First-principles data

| compound | space group | method | formation energy [eV/atom] | observed |
|---|---|---|---|---|
| Ca<sub>2</sub>Pt<sub>2</sub>Sn | No. 15 | r2SCAN meta-GGA | -1.03 | - |
| scheelite-type CaSeO<sub>4</sub> | - | r2SCAN meta-GGA | -1.81 | CaSeO4 (phase not stated): formation enthalpy = -1112.1 kJ/mol (powder, 298 K, solution calorimetry) |
| Ga<sub>2</sub>SnS<sub>4</sub> | No. 156 | r2SCAN+rVV10 | -0.66 | - |
| Rb<sub>2</sub>Ba<sub>2</sub>U<sub>2</sub>O<sub>9</sub> | No. 5 | r2SCAN meta-GGA | -3.08 | - |
| Ac<sub>4</sub>Cu<sub>3</sub>IrO<sub>12</sub> | No. 12 | r2SCAN meta-GGA | -2.26 | - |
| CsRbPtAs<sub>2</sub> | No. 87 | r2SCAN meta-GGA | -0.57 | - |
| HfGeTe | No. 129 | r2SCAN meta-GGA | -0.73 | - |
| Rb<sub>2</sub>CuP | No. 63 | r2SCAN+rVV10 | -0.40 | - |